Calculated properties

Ni(CO) adsorbate on Ni-terminated δ-Ni<sub>2</sub>Si(100) (lattice axes b < a < c) by rev-vdW-DF2 → shortest bond from adsorbate Ni to surface Si 2.35 Å, shortest bond from adsorbate Ni to surface Ni 2.40 Å, Ni-C bond length within the adsorbate 1.77 Å, C-O bond length within the adsorbate 1.15 Å
Ni(PF<sub>3</sub>)<sub>3</sub>/NiSi(010) (Ni/Si-terminated, axis convention b < a < c) by rev-vdW-DF2 (remark: the surface itself rearranges) → shortest bond from adsorbate Ni to surface Si 2.30 Å, shortest bond from adsorbate Ni to surface Ni 2.62 Å, longest Ni-P bond length within the adsorbate 2.12 Å, longest F-P bond length within the adsorbate 1.59 Å